First-principles data

compound	space group	system	method	remark	result
La6GaSb2	-	film, in (10-10) orientation,, thickness: approx. 15 Å, indexing: ordered cell, substitution: Y for outermost La	GGA-PBEsol	-	mean distance to the nearest neighbour 3.127 Å; height between the outermost atoms 12.44 Å; distance from a replaced site to the nearest atom of the rest of the film 3.034 Å
(101) Mg2Au3Bi surface	P4/mmm	thickness t = 6.3 Å	optB88-vdW	doubtful: it includes the strain energy of another functional's geometry	surface energy 1.01 J/m2
Pd2Ni6N	Fm-3m	-	SevenNet-l3i5 (machine-learned potential)	-	bulk modulus 203 GPa
(10-10) Rh7Ni2 surface	P-31m	thickness t = 7.9 Å	HSE06 hybrid DFT	-	magnetic moment 1.28 μB/atom
(010) MgCd2Zn2S5 surface	Cm	thickness t = 5.9 Å	r2SCAN+D4	-	ionization potential 6.21 eV
Cs2IrOCl5	Cmcm	O-site Se, 1/4 substitution	r2SCAN meta-GGA	doubtful: two programs disagree under PBEsol	net spin moment of the cell 4 μB
Cs2SrSn2Se4	C2/m	-	GGA-PBEsol	-	calculated band gap 0.71 eV
CaLa9Y2	P4/mmm	neutral native Ca interstitial, periodic cell with 24 atoms	GGA-PBEsol	-	density of states within about 0.4 eV of the Fermi level 1.280 states/eV per atom